First-principles data

| compound | case | theory | result |
|---|---|---|---|
| 4H-silicon carbide | technetium replacing silicon, 4H polytype, silicon k site, 0 charge state, spin-1/2, approximate point group C1 | HSE06 hybrid DFT | net spin on all the C atoms 0.07 electrons; net spin on all the Si atoms 0.11 electrons; net spin on all the Tc atoms 0.83 electrons |
| cubic diamond (carbon) | magnesium-oxygen pair (Mg_{C}–O_{C}), spin-1/2 center with charge -1, near-Cs symmetry | r²SCAN on HSE06 geometries | net spin on all the C atoms 0.91 electrons; net spin on all the Mg atoms 0.01 electrons; net spin on all the O atoms 0.09 electrons |